We ran SCAN on the (110) surface of zinc-blende CdS (F-43m) (8.2 Å film) (remark: doubtful: it includes the strain energy of another functional's geometry) and found that its surface energy σ is 0.46 J/m^2. When a (001)-oriented rock salt zirconium mononitride surface (Fm-3m, No. 225) (18.2 Å thick layer) is calculated with PBE (remark: doubtful: it includes the strain energy of another functional's geometry), the surface energy σ is 1.28 J/m^2. When a (10-10)-oriented TiMoN2 surface (P-3m1, No. 164) (4.9 Å thick layer) is calculated with SevenNet-l3i5 (machine-learned potential), the surface energy σ is 1.07 J/m^2. We ran PBE on a (100)-oriented IrSbS surface (Pmn21, No. 31) (11.5 Å thick layer) (remark: doubtful: it includes the strain energy of another functional's geometry) and found that its surface energy σ is 1.40 J/m^2. We ran LDA on a (11-20)-oriented Si2CGe surface (R3m, No. 160) (10.0 Å thick layer) (remark: doubtful: it includes the strain energy of another functional's geometry) and found that its surface energy σ is 0.75 J/m^2. We ran PBEsol on the (010) surface of Ga2AlAsSb2 (Imm2) (4.2 Å film) and found that its surface energy σ is 0.51 J/m^2. We ran PBE on a (11-20)-oriented Pd2BiSb surface (P-6m2, No. 187) (8.4 Å thick layer) and found that its surface energy σ is 0.66 J/m^2. We ran vdW-DF-cx on the (100) facet of CdSb (cadmium monoantimonide) (Pbca, No. 61) (12.8 Å thick layer) and found that its surface energy σ is 0.50 J/m^2. When a (100)-oriented ordered AlAs0.4Sb0.6 surface (I-4m2, No. 119) (8.5 Å thick layer) is calculated with MACE-MPA-0 (machine-learned potential), the surface energy σ is 0.53 J/m^2. We ran MACE-MPA-0 (machine-learned potential) on a (001)-oriented pyrite-type osmium(IV) sulfide surface (Pa-3, No. 205) (8.4 Å thick layer) and found that its surface energy σ is 1.33 J/m^2. We ran PBEsol on a (111)-oriented delta-titanium dihydride surface (Fm-3m, No. 225) (12.8 Å thick layer) (remark: doubtful: it includes the strain energy of another functional's geometry) and found that its surface energy σ is 1.59 J/m^2. We ran PBE on the (10-11) surface of hcp Rh (P63/mmc) (10.4 Å film) and found that its surface energy σ is 2.14 J/m^2. We ran LDA on a (11-20)-oriented Cd2PI surface (R3m, No. 160) (6.5 Å thick layer) (remark: doubtful: it includes the strain energy of another functional's geometry) and found that its surface energy σ is 0.43 J/m^2. When a (100)-oriented FeB-type titanium monosilicide surface (12.8 Å thick layer) is calculated with rev-vdW-DF2 (remark: doubtful: it includes the strain energy of another functional's geometry), the surface energy σ is 2.70 J/m^2. We ran PBEsol on a (100)-oriented BaSrHfZrO6 surface (I-4, No. 82) (8.8 Å thick layer) (remark: doubtful: it includes the strain energy of another functional's geometry) and found that its surface energy σ is 1.27 J/m^2. We ran PET-OMat-S (machine-learned potential) on the (11-20) surface of FePt (R-3m) (8.1 Å film) and found that its surface energy σ is 2.11 J/m^2.